The reaction FC6H4NH2 → C6H5FN* + H* (by N-H scission) on bare Ru(0001) surface (simulation cell cross-section 1.01 nm²) was studied in r²SCAN+rVV10 (remark: not checked against measurements), where its reaction energy (from the separated reactants to the adsorbed products, with the surface annealed) equals -3.34 eV.
SiH2N(CH3)2* → N(CH3)2* + SiH2* on Mo(110) was studied in optB88-vdW//rev-vdW-DF2 (remark: not checked against measurements), where its reaction energy (each species adsorbed separately) equals -0.25 eV.